[PET-OMat-S (machine-learned potential)] La2LiMgRu2Si4 (C222): ΔEf = -0.5 eV atom⁻¹
[SevenNet-l3i5 (machine-learned potential)] GeIr3 (Pm-3m): ΔEf = 0.0 eV atom⁻¹